First-principles data

When Ag3TlGa2Se6 (C2/m) is calculated with vdW-DF, the DOS near EF (about ±0.4 eV) is 0.412 states/eV per atom. We ran r²SCAN on tetragonal Co3 Pt1 (I4/mmm) and found that its DOS near EF (about ±0.2 eV) is 0.888 states/eV per atom, its DOS spin polarization near EF is -69.60 % and its largest single-site spin moment (m_max) is 2.005 Bohr magnetons.